a-In-Ga-O (cation ratio In:Ga = 2:1), In atom (bonded to 6 O; to 5 O without the defect; 3.30 Å from the defect) at interstitial H (charge -1; as H on metal; nearest metals In at 1.9 Å, In at 1.9 Å, In at 2.8 Å, In at 3.0 Å and In at 3.3 Å); r2SCAN (remark: such values missed their lab check, which had only other elements; a learned potential made the glass; usually not the lowest form at this charge; includes a lasting rearrangement of the glass); ¹¹⁵In quadrupolar coupling constant C_Q -176 MHz; electric field gradient asymmetry parameter 0.68
the gas-phase reaction GeH3(OEt) → GeH3 + OEt; r2SCAN-D4//PBE0-D3(BJ) (remark: not checked against measurements); bond dissociation enthalpy at 298 K 335.2 kJ mol⁻¹
Ru2Al3 (I4/mmm), Ti on Al's site, the 2a Al site; r2SCAN (remark: not checked against measurements); formation energy above that of the most favorable Ti site, at the Ru-rich extreme where the formation energy of a native defect falls to zero 0.00 eV; formation energy above that of the most favorable Ti site, at the Al-rich extreme where the formation energy of a native defect falls to zero 0.00 eV; ΔEf relative to the most stable Ti site (midpoint chemical potentials) 0.00 eV
an extra Ca atom in amorphous Si4O5N2, charge 0, mean over cells' lowest sites; DD-PBE0 on r2SCAN geometries (remark: not checked against measurements; a learned potential made the glass); incorporation energy relative to an isolated Ca atom -3.72 eV
bare Ru(0001) surface, reaction B2H6 → H* + B2H5* (dissociative adsorption), 1.01 nm² cell; r2SCAN+rVV10 (remark: other bonds change too); zero-point energy correction to the reaction energy from the separated reactants to the product -0.24 eV
Co(acac)2* + H* → Co(acac)* + Hacac* on Co(0001), Hacac: acetylacetone (enol), acac: acetylacetonate; rev-vdW-DF2 (remark: this method puts whole depositions too far uphill); reaction energy for separately adsorbed reactants and products 0.85 eV
bare Cu(111), (diisopropylamino)silane adsorbed on a full inhibitor layer of butanethiol (bound by BuSH → C4H9S* + ½ H2; 6.1 per nm²), 1.48 nm² cell; r2SCAN+rVV10; smallest separation between an Si atom of the molecule and an H atom of an inhibitor 3.04 Å; h(Si) of the precursor above the uppermost heavy atom of the unperturbed layer 3.3 Å; net Bader charge on the adsorbed molecule 0.01 e
amorphous In-Ga oxide (In:Ga = 1:2), Ga atom (bonded to 4 O; to 5 O without the defect; 3.67 Å from the defect) at an O vacancy holding two H (charge +2; as one H on metal and a hydroxyl; the missing O was bonded to 4 Ga; nearest metals Ga at 1.8 Å, Ga at 2.0 Å, Ga at 2.2 Å, Ga at 2.2 Å and Ga at 3.3 Å); r2SCAN (remark: such values missed their lab check; a learned potential made the glass); nuclear quadrupole coupling constant C_Q of ⁷¹Ga -11.3 MHz; electric field gradient asymmetry parameter 0.48
P2 adsorbed on Ni/Si-terminated NiSi(111); rev-vdW-DF2; minimum adsorbate–surface P–Si distance 2.23 Å; minimum adsorbate–surface P–Ni distance 2.39 Å; P–P bond length in the adsorbate 2.27 Å
polar orthorhombic (Pca21) HfO2 with Al on 6.25% of the cation sites and Nb on 6.25% of the cation sites, stress-free, one quasi-random Hf28Al2Nb2O64 cell, single domain, axis 1 the long one and 3 along the polarization as counted from fluorite; r2SCAN+rVV10 (remark: not checked against measurements); elastic stiffness constant C44 91 GPa; elastic stiffness constant C55 84 GPa; elastic stiffness constant C66 124 GPa
MoSi2 (C11b) (211) twin boundary with S on Si sites, substituting for Si 3.4 Å from the boundary plane, one solute atom per 0.85 nm²; r2SCAN (remark: not checked against measurements); energy change on moving the solute from a substitutional site in bulk MoSi2 to the segregation site -0.18 eV
PdSi (palladium monosilicide) (Pnma), 0.2 at.% excess Pd; r2SCAN + transition-state theory with r2SCAN vibrations (remark: this method missed its lab check on diffusion in compounds; a lower path may exist); activation energy for net-transport (non-tracer) diffusion of whole formula units along the a axis at 300 °C 1.34 eV; log10 of the mass-transport (not tracer) diffusion coefficient of whole formula units in cm²/s at 100 °C along the a axis -24.2; log10 of the mass-transport (not tracer) diffusion coefficient of whole formula units in cm²/s at 300 °C along the a axis -17.9; log10 of the mass-transport (not tracer) diffusion coefficient of whole formula units in cm²/s at 400 °C along the a axis -16.2; pre-exponential D0 of the net-transport diffusivity of entire formula units in the a direction (not a tracer diffusivity) 7e-07 cm²/s; activation volume ΔV* of the net-transport diffusion coefficient of complete formula units along a (not a tracer coefficient) -0.61 atomic volumes